Calculated properties

zinc-blende Ge<sub>0.5</sub>Si<sub>0.5</sub>, iridium-on-silicon substitution, ordered structure, +1 charge state | HSE (remark: from a small supercell, whose images affect the defect strongly) | Ir self-force constant (same in all directions) 16.9 eV/Å²